Calculated properties

When a Ga atom (with a share of the trapped electrons; neighbours O at 1.86, 1.90 and 1.98 Å; nearest metal Ga at 2.40 Å; 2.73 Å from the defect) at interstitial H (charge -1; as a hydroxyl; nearest metals Ga at 2.5 Å, Ga at 2.5 Å, Ga at 2.6 Å, Ga at 2.7 Å and Ga at 2.7 Å) in a-Ga₂O₃ is calculated with LAK ΔSCF on r2SCAN geometries (remark: not checked against measurements; a learned potential made the glass; metals trap two of the electrons, and in HSE06 such forms are almost never as stable as charge +1; includes a lasting rearrangement of the glass; without the cell's charged background, about 0.2 eV higher per unit of positive charge), the Ga 2p chemical shift in binding energy, referenced to the average of all Ga sites in the defect-free film is -0.43 eV.